DFT results

[VASP (PBEsol with hybrid band edges)] SnS containing 10^17.7 Tl atoms/cm³, grown at 360 °C and anion richness 1 (0 = anion-poor, 1 = anion-rich): log10 of the holes per cm³ = 18.68, supersaturation = -0.534 eV
[HSE06 defect energies in mass action] 4H-SiC, doped with 10^20.25 cm⁻³ Al, grown at 2100 °C with anion share 1: log10 of the holes per cm³ = 19.29, log10 of the compensating charge per cm³ = 17.47, supersaturation = 0.0494 eV
[VASP (PBEsol with hybrid band edges)] gallium-doped germanium with a dopant concentration of 10^20.35 cm⁻³, grown at 450 °C under a hydrogen partial pressure of 10^−3.5 bar: log10 of the holes per cm³ = 20.35
[our DFT code (r²SCAN)] GaSb, doped with 10^19.56 cm⁻³ Zn, grown at 550 °C with anion share 0.75 and 10^−1 bar of hydrogen, annealed at 400 °C: log10 of the holes per cm³ = 19.56, acceptor level = 0.0106 eV, log10 of the compensating charge per cm³ = 12.7, supersaturation = -0.665 eV
[VASP (PBEsol with hybrid band edges)] SnSe containing 10^19.08 Na atoms/cm³, grown at 570 °C and anion richness 1 (0 = anion-poor, 1 = anion-rich): log10 of the holes per cm³ = 19.44, log10 of the compensating charge per cm³ = 14.88, supersaturation = -0.354 eV
[VASP (PBEsol with hybrid band edges)] WS2 containing 10^20.34 Nb atoms/cm³, grown at 650 °C and anion richness 0.85 (0 = anion-poor, 1 = anion-rich): log10 of the holes per cm³ = 19.58, supersaturation = -0.00964 eV
[our DFT code (r²SCAN)] magnesium-doped GaAs with a dopant concentration of 10^18.07 cm⁻³, annealed at 600 °C after growth at 1000 °C, an anion share of 0.37 and a hydrogen partial pressure of 10^−4 bar: log10 of the holes per cm³ = 18.03, log10 of the compensating charge per cm³ = 12.44, supersaturation = -0.740 eV
[VASP (PBEsol with hybrid band edges)] beryllium-doped GaAs with a dopant concentration of 10^20.7 cm⁻³, annealed at 400 °C after growth at 500 °C, an anion share of 0.5 and a hydrogen partial pressure of 10^−1 bar: log10 of the holes per cm³ = 19.66, log10 of the compensating charge per cm³ = 20.18, supersaturation = 0.232 eV
[HSE (33% exact exchange) defect energies in mass action] Zn-doped (10^19 cm⁻³) AlSb alloyed with 7% AlAs and grown at 900 °C with an anion share of 0.7: log10 of the holes per cm³ = 19.00, supersaturation = -0.622 eV
[our DFT code (r²SCAN)] silicon containing 10^19.6 gallium atoms per cm³ and grown at 1200 °C: log10 of the holes per cm³ = 19.60, acceptor level = 0.0398 eV, log10 of the solubility per cm³ = 20.51, supersaturation = -0.433 eV
[VASP (PBEsol)] GaP containing 10^16.9 Zn atoms/cm³, grown at 1000 °C and anion richness 0.6 (0 = anion-poor, 1 = anion-rich): log10 of the holes per cm³ = 16.88, log10 of the compensating charge per cm³ = 14.11, log10 of the solubility per cm³ = 20.48, supersaturation = -1.42 eV
[VASP (PBEsol with hybrid band edges)] germanium containing 10^18 aluminum atoms per cm³ and grown at 800 °C: log10 of the holes per cm³ = 18.00, acceptor level = 0.00694 eV, supersaturation = -0.920 eV
[VASP (PBEsol)] AlSb, doped with 10^18.5 cm⁻³ Zn, grown at 530 °C with anion share 0.5 and 10^−3 bar of hydrogen, annealed at 350 °C: log10 of the holes per cm³ = 18.50, acceptor level = 0.0303 eV, log10 of the compensating charge per cm³ = 12.61, supersaturation = -0.540 eV
[VASP (PBEsol with hybrid band edges)] Nb-doped (10^20.58 cm⁻³) WS2 alloyed with 17% WSe2 and grown at 1100 °C with an anion share of 0.9: log10 of the holes per cm³ = 20.58, supersaturation = -0.00937 eV
[our DFT code (r²SCAN)] WSe2 containing 10^20.6 Nb atoms/cm³, grown at 1100 °C and anion richness 0.6 (0 = anion-poor, 1 = anion-rich): log10 of the holes per cm³ = 20.60, acceptor level = 0.0823 eV, supersaturation = -0.328 eV
[HSE06 defect energies in mass action] GaSe containing 10^17 Cd atoms/cm³, grown at 900 °C and anion richness 1 (0 = anion-poor, 1 = anion-rich): log10 of the holes per cm³ = 15.78, supersaturation = -0.146 eV
[HSE (33% exact exchange) defect energies in mass action] GaSb, doped with 10^20.45 cm⁻³ Ge, grown at 520 °C with anion share 0 and 10^−3 bar of hydrogen, annealed at 350 °C: log10 of the holes per cm³ = 20.36, log10 of the solubility per cm³ = 20.13, supersaturation = 0.142 eV